Crystal & Space group & System & Functional & Remark & Result \\
\hline
inward migration of atomic sulfur at the (111) surface of molybdenum & - & 1.9 sulfur atoms per square nanometre, from its most stable site on the surface to its most stable site 2.15 to 4.3 Å down & r2SCAN+rVV10 + harmonic transition-state theory on rescaled rev-vdW-DF2 geometries and vibrations & not checked against measurements; the saddle leads to a state with a displaced host atom & log₁₀ k (T = 200 °C, k in s⁻¹) -62.3; log₁₀ k (T = 300 °C, k in s⁻¹) -49.3; log₁₀ k (T = 400 °C, k in s⁻¹) -40.2 \\
silver-doped tetragonal HfO$_2$ (space group P42/nmc) with Ag on 6.25% of its cation sites and compensating vacancies on 4.69% of its O sites & - & stress-free, Hf$_{30}$Ag$_2$O$_{61}$ SQS supercell, one configuration & GGA-PBEsol & not checked against measurements; the tetragonal cell is distorted, and is tetragonal only on average & calculated band gap (counting any defect levels) 2.61 eV \\
ordered InAs$_{0.25}$P$_{0.75}$ & P-43m & Pt interstitial, ordered alloy, chemical potentials referenced to the elemental phases & rev-vdW-DF2 with HSE06 band edges & a lower state may be missing; not checked against measurements & ΔH$_f$ (E$_F$ = E$_{VBM}$ + E$_g$/2) 1.47 eV; energetically most favorable charge state, Fermi level halfway between VBM and CBM 0.00 e \\
bixbyite yttrium sesquioxide & - & N atom occupying an O lattice site complexed with a F atom occupying an O lattice site, charge 0, atom: F with 4 Y at 2.31 to 2.52 Å, 4 O at 2.88 to 2.99 Å and 1 N at 2.99 Å, part of the defect & r2SCAN ΔSCF & such values missed their lab check, which had only other elements & ΔE$_B$(F 1s) relative to F_O (q = +1) -0.45 eV; initial-state F 1s binding-energy shift with respect to the F_O defect with charge +1 -0.41 eV; final-state contribution to the F 1s core-level shift relative to F on the O site in charge state +1 -0.04 eV \\
XeF$_2$ on the 2×1 Ge(100) surface, each dimer half OH- and half H-terminated, with the OH ends all on one side of the row & - & coverage 0.78 per nm², reacted: split into Xe (unbound) and 2 × F (on Ge), 2 Xe-F bonds opened & ωB97M-V//r2SCAN+rVV10 & not checked against measurements; other products may be lower & reactive adsorption energy from the gas (negative if exothermic) -6.00 eV \\
amorphous HfO$_2$ surface with 6.7 nm⁻² OH, modified by OH→F replacement at 5.0 nm⁻² & - & recoil ejection of HfF from the surface, kick along the outward normal to the entire HfF group with the ligands it shares with neighbours, 5 Hf–O and 1 F–Hf surface bonds, Hf 4.36 Å beneath the top atom, cell area 1.19 nm², 0 K & HSE06 on r2SCAN geometries & not checked against measurements; a learned potential made the glass & unrelaxed removal energy of neutral HfF (all atoms fixed) 19.84 eV \\
hydroxylated (0001) surface of wurtzite ZnO with 5.6 bridging OH groups per nm² & - & C atom (in C4H10In; bonded to 2 H, C and In; one of 2 alike) of the adsorbed product of the step O-H* + InEt3 → O-InEt2* + C2H6, adsorbate coverage of 0.92 per nm² & HSE06 ΔSCF on r2SCAN+rVV10 geometries & not checked against measurements; the slab has an unscreened polarization field; the product may have lower forms & core-level C 1s binding-energy shift (relative to C bonded to 2 H, C and In in gaseous InEt3) -2.00 eV \\
reaction 2 WOCl4(g) → W(s) + WO2Cl2(g) + 3 Cl2(g) & - & - & RPBE//rev-vdW-DF2 & this method missed its lab check, putting depositions too far uphill & E$_{elec}$(products) − E$_{elec}$(reactants) 6.88 eV; Gibbs free energy of reaction at 200 °C and 1 bar partial pressure of each gas 5.51 eV; Gibbs free energy of reaction at 300 °C and 1 bar partial pressure of each gas 5.24 eV; Gibbs free energy of reaction at 400 °C and 1 bar partial pressure of each gas 4.98 eV \\